DFT results

Ca4Zn2N2BiSb (space group Pm, monoclinic); DFT (PBEsol); G_VRH: 31.05 GPa; Young's modulus (Voigt–Reuss–Hill average): 78.01 GPa; highest zone-center phonon frequency of the computed cell: 636.0 cm⁻¹; ΔE_mix vs. P21/m Ca2ZnNBi and P21/m Ca2ZnNSb: 1.313 meV per atom; VRH Poisson's ratio: 0.256; aggregate compressional wave velocity V_P: 4.357 km/s